We ran GGA-PBEsol on Au2EuSrP2 (space group Imm2) and found that its E_form is -0.97 eV per atom.

We ran DFT-LDA on InSeO3F (space group P21/m) and found that its hole effective mass (harmonic mean over directions) is 1.159 m0.

When ordered Sn0.25Si0.75 (space group Imm2) is calculated with PET-OMat-S (machine-learned potential), the E_form is 0.14 eV per atom.

When CaGeS2 (space group Pm) is calculated with GGA-PBEsol, the K0 is 51 GPa.